{"compound": "C at the (114)[11̄0] Σ9 STGB of bcc Mo", "system": "number of solute atoms per unit GB area = 1.19 nm⁻²", "method": "RPBE", "remark": "the same calculation in r2SCAN missed its lab check", "segregation energy from its most stable site in bulk Mo (negative if bound) (most stable site) [eV]": -2.50}